Computed values

BEEF-vdW gives the monoclinic CoCu$_2$Al(010) surface (space group No. 12) (8.1 Å thick layer) a computed band gap of 0.00 eV. hybrid DFT (HSE06) gives MgPbS2 (space group C2/m) a computed band gap of 1.77 eV. hybrid DFT (HSE06) predicts that the layered LiMoO$_2$(10$\bar{1}$0) surface (space group No. 166) (6.4 Å thick layer) has a computed band gap of 0.00 eV. DFT (PBEsol) predicts that the monoclinic V$_2$Ti$_2$O$_7$(010) surface (space group No. 12) (8.6 Å thick layer) has a computed band gap of 0.00 eV.